Simulation summary

compound  symmetry  theory  volume [Å^3/atom]
HfPbGe2 (hafnium lead germanide)  #115  PBEsol  30